First-principles data

- VHfS2Te2 (P2/m, No. 10): r²SCAN (remark: doubtful: it includes the strain energy of another functional's geometry) ΔEf -0.98 eV/atom
- Ag8Ge (I4/mmm, No. 139): PET-OMat-S (machine-learned potential) Voigt–Reuss–Hill shear modulus 17.70 GPa, VRH-averaged elastic modulus E 49.64 GPa, elastic stiffness constant C11 119.6 GPa, elastic stiffness constant C12 53.95 GPa, elastic stiffness constant C13 80.02 GPa, elastic stiffness constant C33 92.73 GPa
- AlAu2Ca (Pnma, No. 62), In dopant on an Al site, site fraction 1/8: r²SCAN density of states N(E) averaged over approximately EF ± 0.4 eV 0.325 states/eV per atom
- (100) WSnCdO6 surface (P4_2nm, No. 102), 7.3 Å thick: HISS (remark: doubtful: it includes the strain energy of another functional's geometry) surface energy γ 0.95 J m-2
- RhRuLaAs2 (I-4m2, No. 119), neutral Rh vacancy, relative to the pure elements, supercell of 25 atoms: PET-OMAD-S (machine-learned potential) (remark: doubtful: it relaxed to a cell whose proportions differ from the given one's by over 8%) formation enthalpy 0.34 eV
- MgCaBa6 (I4/mmm, No. 139): HSE06 density of states N(E) averaged over approximately EF ± 0.2 eV 1.144 states/eV per atom
- Au4In (I4/m), (100) surface, 6.6 Å film: PBEsol (remark: doubtful) density of states N(E) averaged over approximately EF ± 0.2 eV 0.241 states/eV per atom
- Ni2Co3O8 (C2/m, No. 12), neutral O vacancy (next to 2 Co and 1 Ni), calculated in a cell of 26 atoms: r²SCAN average outward movement of the atoms coordinating the defect site 0.078 Å, largest host-atom relaxation distance 0.143 Å
- La2ZnIn (P4/mmm), neutral In vacancy, 32-atom cell: vdW-DF3-opt1 density of states N(E) averaged over approximately EF ± 0.4 eV 0.955 states/eV per atom
- RuLaBa2S2O4 (I4/mmm, No. 139): HSE06 (remark: not the ground state; doubtful: it includes the strain energy of another functional's geometry) ΔH_mix relative to Ba2LaRuO6 (Fm-3m) and Ba2LaRuS6 (Fm-3m) 111.0 meV atom⁻¹
- ZnMg2SSe2 (Cmc2_1, No. 36): r²SCAN calculated VBM–CBM gap 3.13 eV
- (101) CoLaSb2 surface (P4/nmm, No. 129), 11.9 Å thick: PBEsol+DMFT largest paramagnetic-state d-shell local moment at long times 0.703 μ_B, largest unscreened (instantaneous) d-shell local moment 1.495 μ_B, mass enhancement m*/m 1.917
- Bi2Sb2STe5 (P2/m, No. 10): r²SCAN+D3(BJ) lattice parameter along the a axis 7.377 Å, cell length b 4.272 Å, unit-cell edge length c 10.54 Å, D_calc 6.847 g/cm³, avg. NN distance rNN 3.013 Å, lattice parameter β (conventional cell) 103.5 deg
- Pt2Sc2Mg (P4/mbm, No. 127), neutral Pt vacancy, calculated in a cell of 30 atoms: r²SCAN density of states N(E) averaged over approximately EF ± 0.4 eV 0.704 states/eV per atom
- La2Y2Ge2O (I4/mmm), B substituting for O, 1 in 5: HSE12 (remark: doubtful: the average over energy may be far from the value at the Fermi level itself, and can even change the other way) density of states N(E) averaged over approximately EF ± 0.4 eV 0.500 states/eV per atom
- (001) Ni2Fe surface (I4_1/amd, No. 141), 10.5 Å thick: EAM (force field) surface energy γ 1.80 J m-2
- BaIr2 (P4332), Cu substituting for Ir, 1 in 16: HSE06 density of states N(E) averaged over approximately EF ± 0.4 eV 0.451 states/eV per atom
- Nb12MoAl3 (Pmmm), Hg substituting for Al (site 1 of 2), 1 in 6: r²SCAN+SOC density of states N(E) averaged over approximately EF ± 0.4 eV 0.922 states/eV per atom
- Ba4GaTaO8 (Cmmm): r²SCAN+D3(BJ)-ATM ΔEf -3.03 eV/atom
- (11-20) AlGa4P3As2 surface (R3m, No. 160), 3.9 Å thick: HSE06 calculated VBM–CBM gap 2.54 eV
- Mn2YPN (Cmcm, No. 63): HSE06 density of states N(E) averaged over approximately EF ± 0.4 eV 0.334 states/eV per atom, spin polarisation near the Fermi level 5.23 %, largest single-site spin moment (m_max) 2.536 μ_B
- Au4Nb (I4/m, No. 87): r²SCAN density of states N(E) averaged over approximately EF ± 0.2 eV 0.837 states/eV per atom
- Al4NPAs2 (Pmm2, No. 25), neutral Al interstitial, calculated in a cell of 32 atoms: r²SCAN largest host-atom relaxation distance 0.829 Å
- Zn2TiMg (P4/mmm, No. 123), neutral Mg vacancy, calculated in a cell of 32 atoms: HSEsol density of states N(E) averaged over approximately EF ± 0.4 eV 0.402 states/eV per atom